Ti3VAl2C2 [P3m1] | PBEsol | density of states within about 0.2 eV of the Fermi energy: 0.425 states/eV per atom | Hill-averaged shear modulus GH: 120.0 GPa | Hill-averaged Young's modulus: 285.1 GPa | elastic stiffness coefficient c11: 308.7 GPa | elastic stiffness coefficient c12: 61.60 GPa | elastic stiffness coefficient c13: 85.87 GPa
Sn3GeSe4 [Pm], -2.25% uniaxial strain along [010] | rVV10 | calculated lowest direct bandgap: 0.905 eV
intermetallic Ta2W2Cu [I4/mmm, No. 139] | PBEsol | lowest zone-centre optic mode frequency (negative when imaginary): 101.0 cm⁻¹
intermetallic Mg3Cu2In [P4/mmm, No. 123] | HSE06 (remark: without LO-TO splitting) | highest optical phonon frequency at Γ: 258 cm⁻¹